Computed values

Calculations on LiZn2GaS4 (I-42m) (at 15 GPa) with optB88-vdW yield a cell volume per atom of 17 Å³ per atom.
Calculations on TaAlC2 (P4/mmm) with HSE06 yield an E_f of -0.2 eV/atom.
Calculations on Co3PdMn4 (Im-3m) with r²SCAN (remark: without LO-TO splitting) yield a highest optical phonon frequency at Γ of 315 cm⁻¹.
With r²SCAN, we obtain for RuCo2Ag (P3m1) (under 6 GPa) a N(E) within ~0.2 eV of EF of 0.746 states/eV per atom, an average Fermi velocity of 3.642 10⁵ m/s, a spin polarization near the Fermi level of -24.91 % and a maximum atom-resolved spin moment of 1.966 μB.
Calculations on Mg2Zn4SbAs3 (Cm) with r²SCAN (remark: doubtful: it includes the strain energy of another functional's geometry) yield an energy relative to the composition-weighted average of MgZn2As2 and MgZn2Sb2 in their P-3m1 forms of 19.68 meV per atom.
With BEEF-vdW, we obtain for La4Co3IrGe4 (I-42m) a N(E) within ~0.4 eV of EF of 0.756 states/eV per atom, a spin polarization near the Fermi level of 11.23 % and a maximum atom-resolved spin moment of 0.686 μB.
With PBEsol, we obtain for BaLa2Se3 (P-3m1) an elastic constant C33 of 90.88 GPa, an elastic constant C44 of 51.53 GPa, a free-carrier plasma energy averaged over all directions of 3.281 eV, a Drude plasma frequency for light polarized in the basal plane of 3.533 eV, a ħω_p,c of 2.709 eV and a ρ0λ averaged over transport directions of 25.02 10⁻¹⁶ Ω m².
With PBEsol, we obtain for Au2CaSnSe2Te2 (C2) a ΘD (elastic) of 122.4 K.